Simulation summary

1. aqueous cleavage of the Si-Sb bond of SiH2(OH)-SbH2 (a cluster model of antimony-doped silicon) by water, direct pathway with no adduct intermediate, in pure water, 3 extra water molecules treated explicitly: DLPNO-CCSD(T)/CBS//B3LYP-D4 plus ωB97M-V/SMD solvation (remark: this method missed its lab check) Gibbs free energy of activation ΔG‡ at 25 °C for the greatest climb from the reactants or any previously reached minimum 69.7 kJ mol⁻¹, log10 of the per-bond transition state theory rate in s⁻¹ at 25 °C in pure H2O 0.6
2. reaction of HF2⁻ with the cyclic SiF2O(SiH2O) cluster in water (strained SiO2 model, breaking the Si–O bond of SiF2-O), 3 additional explicit water molecules, 1 M etchant, associative pathway, not the lowest path found: PBE0-D3(BJ)/SMD//B3LYP-D4 (remark: this method missed its lab check; rough, as a constrained structure stands in for a saddle) Gibbs free energy of activation ΔG‡ at 25 °C for the greatest climb from the reactants or any previously reached minimum 33.2 kJ mol⁻¹
3. aqueous Ge-H bond hydrolysis in Ge(GeH3)(OH)2-H (a Ge model cluster), associative pathway in pure water, 3 extra explicit H2O: ωB97M-V/SMD//B3LYP-D4 (remark: this method missed its lab check; ωB97M-V's barriers for Ge and SiGe are far above those from measured etch rates) Gibbs free energy of activation ΔG‡ at 25 °C for the greatest climb from the reactants or any previously reached minimum 148.1 kJ mol⁻¹, log10 of the per-bond transition state theory rate in s⁻¹ at 25 °C in pure H2O -13.2
4. aqueous Ge-H bond hydrolysis in Ge(GeH3)2F-H (a Ge model cluster), associative pathway in pure water, 3 extra explicit H2O: LC-ωPBE-D3(BJ)/SMD//B3LYP-D4 (remark: this method missed its lab check; ωB97M-V's barriers for Ge and SiGe are far above those from measured etch rates) Gibbs free energy of activation ΔG‡ at 25 °C for the greatest climb from the reactants or any previously reached minimum 138.7 kJ mol⁻¹, log10 of the per-bond transition state theory rate in s⁻¹ at 25 °C in pure H2O -11.5
5. Sn–O bond cleavage in Sn(OH)3-OSn(OH)3 (a cluster model of SnO2) by H2O2 in aqueous solution with the reagent's O–O bond left intact, 3 extra explicit H2O, [etchant] = 1 M, incoming ligand coordinates to the metal first: PBE0-D3(BJ)/SMD//B3LYP-D4 (remark: this method missed its lab check; the metal has fewer neighbors than in many solids, so may react far more easily than its film; the metal may hold too few waters; ωB97M-V's barriers on metals are below measured ones; forms with a further bridge, which can be much lower, were left out) Gibbs free energy of activation ΔG‡ at 25 °C for the greatest climb from the reactants or any previously reached minimum 46.4 kJ mol⁻¹, log10 of the Eyring rate constant per bond (s⁻¹) at 25 °C and 1 M etchant 4.7
6. cleavage of the Si–N bond of the silicon nitride cluster model Si(NH2)(OH)2-N(SiH3)2 by H3PO4 in aqueous solution, 3 extra explicit H2O, [etchant] = 1 M, associative pathway: ωB97M-V/C-PCM//B3LYP-D4 (remark: this method missed its lab check; probably overstates the barrier, as another protonated group would leave first; ωB97M-V's Si-N barriers are far below those from measured etch rates) Gibbs free energy of activation ΔG‡ at 25 °C for the greatest climb from the reactants or any previously reached minimum 46.1 kJ mol⁻¹, log10 of the Eyring rate constant per bond (s⁻¹) at 25 °C and 1 M etchant 4.7
7. aqueous cleavage of the Si-C bond of SiF-CH2 at a corner of the cage Si4(CH2)6, whose other corners bear H (a cluster model of SiC) by acid hydrolysis with H3O⁺, 3 additional explicit water molecules, 1 M etchant, direct pathway without an adduct, not the lowest path found: ωB97M-V/C-PCM//B3LYP-D4 (remark: this method missed its lab check; rough, as a constrained structure stands in for a saddle; probably too high, as the hydronium must stay beside the bond) Gibbs free energy of activation ΔG‡ at 25 °C for the greatest climb from the reactants or any previously reached minimum 194.4 kJ mol⁻¹
8. wet chemical oxidation of the Si-Si bond of SiH2(SiH3)-SiH3 (Si cluster model) with aqueous Br2, 3 additional explicit water molecules, 1 M etchant, single-step oxidation: ωB97M-V/C-PCM//B3LYP-D4 (remark: this method missed its lab check; a lower path may exist) Gibbs free energy of activation ΔG‡ at 25 °C for the greatest climb from the reactants or any previously reached minimum 87.9 kJ mol⁻¹, log10 of the Eyring rate constant per bond (s⁻¹) at 25 °C and 1 M etchant -2.6
9. the aqueous cleavage of the Ga-O bond of Ga(OH)F(H2O)-OGa(OH)2(H2O) (a cluster model of Ga2O3) by HF with H3O⁺, 3 further explicit waters, etchant at 1 mol/L, its parts already together, an alternative to the lowest path found, a path on which the metal first binds the new group: ωB97M-V/SMD//B3LYP-D4 (remark: this method missed its lab check; the metal has fewer neighbors than in many solids, so may react far more easily than its film; the metal may hold too few waters; ωB97M-V's barriers on metals are below measured ones; forms with a further bridge, which can be much lower, were left out) Gibbs free energy of activation ΔG‡ at 25 °C for the greatest climb from the reactants or any previously reached minimum 48.8 kJ mol⁻¹
10. aqueous oxidation of the Si-Si bond of Si(OSiH3)3-SiH3 (a cluster model of silicon under its native oxide) by peracetic acid, stepwise oxidation mechanism, 3 additional explicit waters, etchant concentration 1 mol/L: LC-ωPBE-D3(BJ)/SMD//B3LYP-D4 (remark: this method missed its lab check) Gibbs free energy of activation ΔG‡ at 25 °C for the greatest climb from the reactants or any previously reached minimum 100.3 kJ mol⁻¹, log10 of the Eyring rate constant per bond (s⁻¹) at 25 °C and 1 M etchant -4.8
11. the aqueous cleavage of the In-P bond of In(OH)2(H2O)-PH2 (a cluster model of InP) by acetic acid, 3 further explicit waters, etchant at 1 mol/L, a path on which the metal first binds the new group: LC-ωPBE-D3(BJ)/SMD//B3LYP-D4 (remark: this method missed its lab check; the metal has fewer neighbors than in many solids, so may react far more easily than its film; the metal may hold too few waters; ωB97M-V's barriers on metals are below measured ones) Gibbs free energy of activation ΔG‡ at 25 °C for the greatest climb from the reactants or any previously reached minimum 84.9 kJ mol⁻¹, log10 of the Eyring rate constant per bond (s⁻¹) at 25 °C and 1 M etchant -2.1
12. hydrolysis of the Si–Sn bond in the SiGeSn cluster model SiH3-SnH3 by H2O in aqueous solution, direct pathway with no adduct intermediate, in pure water, 3 extra water molecules treated explicitly: PBE0-D3(BJ)/SMD//B3LYP-D4 (remark: this method missed its lab check) Gibbs free energy of activation ΔG‡ at 25 °C for the greatest climb from the reactants or any previously reached minimum 73.8 kJ mol⁻¹, log10 of the per-bond transition state theory rate in s⁻¹ at 25 °C in pure H2O -0.1